Computed values

Calculations on one impact of a neutral 15 eV Ar atom on fluorinated monoclinic HfO2(-111), with 18.3 F per nm² (incident along the normal, aimed at a point 0.1 Å from the highest Hf atom, on a line that passes 0.54 Å from F 1.8 Å above the top and 0.10 Å from Hf at the top, slab at 0 K, at the moment of the greatest force on the projectile) with r2SCAN molecular dynamics (remark: the total energy wasn't well conserved; one trajectory, not a mean) yield an Ek(projectile) of 7.54 eV. With r2SCAN molecular dynamics, we obtain for one impact of a neutral 15 eV He atom on bare W(100) slab (normally incident, aimed 1.65 Å from one top-layer W atom and 1.80 Å from another, substrate temperature 0 K, depths relative to the highest substrate atom, negative above it) (remark: one trajectory, not a mean) an E_kin,proj(t = 0.5 fs) of 14.93 eV, an E_kin,proj(t = 2.9 fs) of 14.74 eV, an E_kin,proj(t = 5.4 fs) of 14.28 eV, an E_kin,proj(t = 7.9 fs) of 13.24 eV, an E_kin,proj(t = 10.5 fs) of 11.08 eV and an E_kin,proj(t = 13.5 fs) of 7.41 eV. Calculations on one impact of a neutral 15 eV Ar atom on rearranged form of amorphous SiO2 with F (incident along the normal, aimed at a point 0.1 Å from the middle of the widest gap between the top atoms, on a line that passes 1.84 Å from F 0.5 Å below the top and 1.56 Å from O 1.2 Å below the top, slab at 0 K, depths below the host's highest atom, negative above it) with r2SCAN molecular dynamics (remark: the total energy wasn't well conserved; one trajectory, not a mean; a learned potential made the glass) yield an E_kin,proj(t = 53 fs) of 9.29 eV, an E_kin,proj(t = 63 fs) of 7.43 eV, an E_kin,proj(t = 72.7 fs) of 3.26 eV, an E_kin,proj(t = 133.5 fs) of 0.82 eV, an E_kin,proj(t = 234.5 fs) of 0.82 eV and an E_kin,proj(t = 354.5 fs) of 0.27 eV. With r2SCAN molecular dynamics, we obtain for one impact of a neutral 4 eV Xe atom on bare Pt(111) (incident at 45° from the normal, on a line that passes 1.63 Å from Pt at the top and 1.95 Å from Pt at the top, slab at 0 K, depths below the host's highest atom, negative above it) (remark: one trajectory, not a mean) an E_kin,proj(t = 159.9 fs) of 2.05 eV, an E_kin,proj(t = 171.9 fs) of 1.89 eV, an E_kin,proj(t = 243.9 fs) of 2.43 eV, an E_kin,proj(t = 315.9 fs) of 2.54 eV, an E_kin,proj(t = 387.9 fs) of 2.47 eV and an E_kin,proj(t = 459.9 fs) of 2.42 eV. With r2SCAN molecular dynamics, we obtain for one impact of a neutral 50 eV Ar atom on Si(100)-(2×1), with one Br on each dimer atom (incident at 75° from the normal, on a line that passes 1.68 Å from Br 2.1 Å above the top and 0.29 Å from Br 2.1 Å above the top, slab at 0 K, depths below the host's highest atom, negative above it) (remark: one trajectory, not a mean) an E_kin,proj(t = 0.8 fs) of 50.03 eV, an E_kin,proj(t = 5 fs) of 50.03 eV, an E_kin,proj(t = 9.2 fs) of 50.03 eV, an E_kin,proj(t = 13.4 fs) of 50.04 eV, an E_kin,proj(t = 17.6 fs) of 50.03 eV and an E_kin,proj(t = 21.7 fs) of 49.86 eV. With r2SCAN molecular dynamics, we obtain for one impact of a neutral 15 eV Ar atom on bare Cu(111) (incident along the normal, aimed at a point 0.1 Å from the highest Cu atom, on a line that passes 0.10 Å from Cu at the top and 1.36 Å from Cu 2.1 Å below the top, slab at 0 K, depths below the host's highest atom, negative above it) (remark: one trajectory, not a mean) an E_kin,proj(t = 1.3 fs) of 15.02 eV, an E_kin,proj(t = 8.9 fs) of 14.99 eV, an E_kin,proj(t = 16.6 fs) of 14.78 eV, an E_kin,proj(t = 24.4 fs) of 13.63 eV, an E_kin,proj(t = 35.1 fs) of 1.26 eV and an E_kin,proj(t = 60.2 fs) of 2.13 eV. Calculations on one impact of a neutral 14 eV Ar atom on (0001) facet of a graphite crystal (polar angle of incidence 45°, impact parameters of 1.90 Å and 0.92 Å with respect to two first-layer C atoms, surface temperature 0 K, depth counted downward from the top host atom) with r2SCAN molecular dynamics (remark: one trajectory, not a mean) yield an E_kin,proj(t = 58.6 fs) of 5.84 eV, an E_kin,proj(t = 70.8 fs) of 5.98 eV, an E_kin,proj(t = 82.8 fs) of 6.09 eV, an E_kin,proj(t = 94.8 fs) of 6.11 eV and an E_kin,proj(t = 106.8 fs) of 6.12 eV. Calculations on one impact of a neutral 25 eV Ar atom on a-Si3N4 with F and NH (rearranged structure) (incident along the normal, aimed at a point 0.1 Å from the middle of the widest gap between the top atoms, on a line that passes 0.24 Å from H 1.7 Å below the top and 0.37 Å from N 2.5 Å below the top, slab at 0 K, at the moment of the greatest force on the projectile) with r2SCAN molecular dynamics (remark: the total energy wasn't well conserved; one trajectory, not a mean; a learned potential made the glass) yield an Ek(projectile) of 10.84 eV. With r2SCAN molecular dynamics, we obtain for one impact of a neutral 25 eV Cl atom on bare Ru(0001) (incident along the normal, aimed at a point 0.1 Å from the highest Ru atom, on a line that passes 0.10 Å from Ru at the top and 1.48 Å from Ru 2.0 Å below the top, slab at 0 K, depths below the host's highest atom, negative above it) (remark: one trajectory, not a mean) an E_kin,proj(t = 38.6 fs) of 7.82 eV. Calculations on one impact of a neutral 75 eV Ar atom on monolayer of MoS2 (incident along the normal, aimed at a point 0.1 Å from the middle of the widest gap between the top atoms, on a line that passes 1.73 Å from S at the top and 1.87 Å from S at the top, slab at 0 K, depths below the host's highest atom, negative above it) with r2SCAN molecular dynamics (remark: one trajectory, not a mean) yield an E_kin,proj(t = 0.7 fs) of 75.02 eV, an E_kin,proj(t = 4.1 fs) of 74.86 eV, an E_kin,proj(t = 7.5 fs) of 73.80 eV, an E_kin,proj(t = 11 fs) of 69.88 eV, an E_kin,proj(t = 14.6 fs) of 61.37 eV and an E_kin,proj(t = 18.5 fs) of 53.13 eV.